{"compound": "NH4At", "space_group": "Imm2", "system": "+2% biaxial strain in the (001) plane, other dimensions held", "method": "PBEsol0", "calculated band gap [eV]": 4.40}
{"compound": "hexagonal Ti3Ru3BP2", "space_group": "P-62m, #189", "method": "PBEsol", "remark": "without LO-TO splitting", "highest zone-center phonon [cm-1]": 552}
{"compound": "trigonal ordered Zn0.5Hg0.5Se", "space_group": "P3m1, #156", "method": "SOGGA11", "electron effective mass [m_e]": 0.08}
{"compound": "cubic CrAg3Se4", "space_group": "P-43m, #215", "method": "MS2", "density of states within about 0.2 eV of the Fermi level [states/eV per atom]": 0.601, "spin polarisation near the Fermi level [%]": 35.17, "largest spin moment on one atom [μB]": 1.984}